r2SCAN+rVV10 predicts that YP$_{12}$I$_{3}$ [P$\bar{1}$] has a crystallographic density D$_{x}$ of 3.44 g/cc and a cohesive energy of the solid of 3.58 eV atom⁻¹.